Simulation summary

## Ge (Fd-3m), Te on Ge's site at the Lomer edge dislocation, Burgers vector 1/2⟨110⟩, line along ⟨110⟩, glide plane (001), core structure: 5/7 ring, one defect per 16.1 Å of line
HSE06 on r2SCAN geometries results
remark: not checked against measurements; an electronic state is unsure; the crystal between the cell's cores is strongly sheared
most stable charge state (at the core, Fermi level 12% of the way up the gap): 1 e
most stable charge state (in the bulk, Fermi level 12% of the way up the gap): 2 e
transition level above the bulk valence band (+2/+1, in the bulk): 0.60 eV

## SiC (F-43m), interstitial F at the C core of the Lomer edge dislocation, Burgers vector 1/2⟨110⟩, line along ⟨110⟩, glide plane (001), core structure: 5/7 ring, one defect per 12.3 Å of line
HSE06 on r2SCAN geometries results
remark: not checked against measurements; the crystal between the cell's cores is strongly sheared
most stable charge state (at the core, Fermi level at mid-gap): 1 e
most stable charge state (in the bulk, Fermi level at mid-gap): 1 e
transition level above the bulk valence band (+1/-1, at the core): 1.71 eV
transition level above the bulk valence band (+1/-1, in the bulk): 1.15 eV